DFT results

A sheet of Ni₃GaTe₂ (P6₃/mmc) (1 layer) was studied in DFT-LDA, where its work function φ equals 4.33 eV. Within HISS, the (10-10) surface of Hf6PtSe2 (P-62m) (12.8 Å film) is found to have a work function φ of 3.89 eV. Ti₂IrRh₉ (P4/mmm) was studied in r2SCAN meta-GGA, where its N(E) within ~0.4 eV of EF equals 0.852 states/eV per atom. A sheet of CoSb₂O₃Br₂ (P1̄) (1 layer) was studied in rVV10 (remark: not the ground state), where its net magnetic moment μ equals 0.38 μ_B/atom. Lu substituting for Sc (site 1 of 2) in YSc4In2N7 (C2/m) (25% Lu) was studied in HSE06 hybrid DFT, where its calculated largest Eg near the Fermi energy equals 1.943 eV and its calculated E_gap (HOMO-LUMO) equals 1.943 eV. A substitutional N impurity at the P site in ordered chalcopyrite ZnSnP₂ (1 in 16) was studied in B3LYP, where its calculated largest Eg near the Fermi energy equals 1.473 eV and its calculated E_gap (HOMO-LUMO) equals 1.473 eV. Measurements on undoped ZnSnP2 (chalcopyrite, I-42d) find a band gap of 1.45 eV. A (001) film of TiTaSn (about 7 Å thick, with Pb for the outermost Sn) was studied in vdW-DF2, where its N(E) within ~0.2 eV of EF equals 0.978 states/eV per atom. Within DFT (PBEsol), a neutral O interstitial in Cs4SrSn3Se9 (R3) (34-atom cell, from the pure elements) is found to have a formation energy E_f of -0.65 eV.